PdRhTa2 (space group P4/mmm, tetragonal) by SOGGA11 => ab-plane ρ × λ 6.985 10⁻¹⁶ Ω m², ρ_0 × λ (∥ c) 8.102 10⁻¹⁶ Ω m²
LaS2Sc (space group P4/mmm, tetragonal), on the lattice of LaYS2 by PBEsol => ab-plane ρ × λ 10.89 10⁻¹⁶ Ω m², ρ_0 × λ (∥ c) 10.50 10⁻¹⁶ Ω m²
CY (space group R-3m, rhombohedral) by PBEsol => ab-plane ρ × λ 8.771 10⁻¹⁶ Ω m², ρ_0 × λ (∥ c) 74.35 10⁻¹⁶ Ω m²
Cu3Si (space group P4/mmm, tetragonal) by PBEsol => ab-plane ρ × λ 7.957 10⁻¹⁶ Ω m², ρ_0 × λ (∥ c) 11.34 10⁻¹⁶ Ω m²
TiAlC2 (space group P4/mmm), on the lattice of HfAlC2 by PBEsol => ab-plane ρ × λ 9.554 10⁻¹⁶ Ω m², ρ_0 × λ (∥ c) 7.419 10⁻¹⁶ Ω m²
GaSr5 (space group P4/mmm, tetragonal) by PBEsol => ab-plane ρ × λ 31.41 10⁻¹⁶ Ω m², ρ_0 × λ (∥ c) 74.03 10⁻¹⁶ Ω m², ν (Hill average) 0.234, v_L (polycrystal) 3.071 km s⁻¹, aggregate shear-wave velocity V_S 1.809 km s⁻¹, Debye temperature derived from elastic moduli 169.9 K
trigonal BaSi2 (space group P-3m1, trigonal) by r²SCAN => ab-plane ρ × λ 25.85 10⁻¹⁶ Ω m², ρ_0 × λ (∥ c) 33.58 10⁻¹⁶ Ω m²
GaHf2Zr3 (space group P4/mmm, tetragonal) by PBEsol => ab-plane ρ × λ 8.467 10⁻¹⁶ Ω m², ρ_0 × λ (∥ c) 18.95 10⁻¹⁶ Ω m², ν (Hill average) 0.329, v_L (polycrystal) 4.162 km s⁻¹, aggregate shear-wave velocity V_S 2.102 km s⁻¹, Debye temperature derived from elastic moduli 255.2 K
CuNi2Ta (space group I4/mmm, tetragonal) by r²SCAN => ab-plane ρ × λ 24.02 10⁻¹⁶ Ω m², ρ_0 × λ (∥ c) 20.20 10⁻¹⁶ Ω m²
GaTaV2 (space group P4/mmm, tetragonal) by r²SCAN => ab-plane ρ × λ 16.09 10⁻¹⁶ Ω m², ρ_0 × λ (∥ c) 12.23 10⁻¹⁶ Ω m²
TaAu (space group P4/mmm) by r²SCAN => ab-plane ρ × λ 6.400 10⁻¹⁶ Ω m², ρ_0 × λ (∥ c) 14.73 10⁻¹⁶ Ω m²
BaMgAu (space group P-6m2) by SG4 => ab-plane ρ × λ 15.23 10⁻¹⁶ Ω m², ρ_0 × λ (∥ c) 21.67 10⁻¹⁶ Ω m²
ordered Mg0.25Cd0.25Zn0.5 (space group I4/mmm, tetragonal), on the lattice of MgAuZn2 by r²SCAN => ab-plane ρ × λ 8.357 10⁻¹⁶ Ω m², ρ_0 × λ (∥ c) 7.992 10⁻¹⁶ Ω m²
Ni3Ge (space group I4/mmm) by r²SCAN => ab-plane ρ × λ 11.80 10⁻¹⁶ Ω m², ρ_0 × λ (∥ c) 5.557 10⁻¹⁶ Ω m²
N2TaW (space group P3m1, trigonal) by PBEsol => ab-plane ρ × λ 8.732 10⁻¹⁶ Ω m², ρ_0 × λ (∥ c) 11.08 10⁻¹⁶ Ω m²
Mo, -3% uniaxial strain along [001] by PBEsol => ab-plane ρ × λ 5.769 10⁻¹⁶ Ω m², ρ_0 × λ (∥ c) 5.566 10⁻¹⁶ Ω m², strain energy E_s 19.58 meV per atom, applied uniaxial stress (σ > 0 for tension) -13.15 GPa
Au, +1.5% uniaxial strain along [111], other dimensions held by optB86b-vdW => ab-plane ρ × λ 8.524 10⁻¹⁶ Ω m², ρ_0 × λ (∥ c) 8.611 10⁻¹⁶ Ω m², strain energy E_s 1.566 meV per atom, applied uniaxial stress (σ > 0 for tension) 2.313 GPa
AuBa2Zn (space group P3m1, trigonal) by PBEsol => ab-plane ρ × λ 20.70 10⁻¹⁶ Ω m², ρ_0 × λ (∥ c) 20.30 10⁻¹⁶ Ω m², ν (Hill average) 0.320, v_L (polycrystal) 2.042 km s⁻¹, aggregate shear-wave velocity V_S 1.051 km s⁻¹, Debye temperature derived from elastic moduli 103.6 K
Nb2SiP (space group P4mm) by r2SCAN+D3(BJ)-ATM => ab-plane ρ × λ 10.41 10⁻¹⁶ Ω m², ρ_0 × λ (∥ c) 44.03 10⁻¹⁶ Ω m²
AlGa2Ta (space group I4/mmm, tetragonal) by r²SCAN => ab-plane ρ × λ 72.69 10⁻¹⁶ Ω m², ρ_0 × λ (∥ c) 27.73 10⁻¹⁶ Ω m²
CaF2-type NiSi2, +2.4% biaxial strain in the (111) plane by GAM => ab-plane ρ × λ 11.65 10⁻¹⁶ Ω m², ρ_0 × λ (∥ c) 13.51 10⁻¹⁶ Ω m²
Cu2IrPt (space group P4mm, tetragonal), on the lattice of IrNiCu2 by r²SCAN => ab-plane ρ × λ 6.167 10⁻¹⁶ Ω m², ρ_0 × λ (∥ c) 11.04 10⁻¹⁶ Ω m²
Ge2LaMgPd2 (space group P-3m1, trigonal) by PBEsol => ab-plane ρ × λ 10.81 10⁻¹⁶ Ω m², ρ_0 × λ (∥ c) 16.98 10⁻¹⁶ Ω m², ν (Hill average) 0.313, v_L (polycrystal) 4.590 km s⁻¹, aggregate shear-wave velocity V_S 2.393 km s⁻¹, Debye temperature derived from elastic moduli 299.0 K
Y2PtAg (space group P4/mmm) by r²SCAN => ab-plane ρ × λ 9.499 10⁻¹⁶ Ω m², ρ_0 × λ (∥ c) 10.11 10⁻¹⁶ Ω m²
BLaPtRh2 (space group P4/mmm, tetragonal) by PBEsol => ab-plane ρ × λ 45.37 10⁻¹⁶ Ω m², ρ_0 × λ (∥ c) 69.69 10⁻¹⁶ Ω m², ν (Hill average) 0.359, v_L (polycrystal) 4.730 km s⁻¹, aggregate shear-wave velocity V_S 2.216 km s⁻¹, Debye temperature derived from elastic moduli 297.9 K
Al2Au2LaZn (space group P-3m1, trigonal) by PBEsol => ab-plane ρ × λ 10.77 10⁻¹⁶ Ω m², ρ_0 × λ (∥ c) 18.52 10⁻¹⁶ Ω m², ν (Hill average) 0.355, v_L (polycrystal) 3.885 km s⁻¹, aggregate shear-wave velocity V_S 1.843 km s⁻¹, Debye temperature derived from elastic moduli 228.6 K
MgZr2Al (space group P4/mmm) by r²SCAN => ab-plane ρ × λ 10.20 10⁻¹⁶ Ω m², ρ_0 × λ (∥ c) 18.64 10⁻¹⁶ Ω m²
Cu2InN (space group R-3m) by PBEsol => ab-plane ρ × λ 6.914 10⁻¹⁶ Ω m², ν (Hill average) 0.378, v_L (polycrystal) 4.212 km s⁻¹, aggregate shear-wave velocity V_S 1.866 km s⁻¹, Debye temperature derived from elastic moduli 265.0 K
AgTaTiW (space group P4mm, tetragonal), on the lattice of TiTaWRu by PBEsol => ab-plane ρ × λ 8.647 10⁻¹⁶ Ω m², ρ_0 × λ (∥ c) 7.679 10⁻¹⁶ Ω m²
Ru2Ti3W (space group P4/mmm, tetragonal) by PBEsol => ab-plane ρ × λ 7.783 10⁻¹⁶ Ω m², ρ_0 × λ (∥ c) 12.24 10⁻¹⁶ Ω m², ν (Hill average) 0.309, v_L (polycrystal) 5.947 km s⁻¹, aggregate shear-wave velocity V_S 3.129 km s⁻¹, Debye temperature derived from elastic moduli 426.2 K
Ag2Zr (space group I4/mmm, tetragonal) by r²SCAN => ab-plane ρ × λ 22.95 10⁻¹⁶ Ω m², ρ_0 × λ (∥ c) 76.05 10⁻¹⁶ Ω m²
Nb, -1% biaxial strain in the (001) plane by SG4 => ab-plane ρ × λ 3.789 10⁻¹⁶ Ω m², ρ_0 × λ (∥ c) 3.868 10⁻¹⁶ Ω m², strain energy E_s 3.531 meV per atom, average of the two in-plane principal stresses (tension taken as positive) -2.719 GPa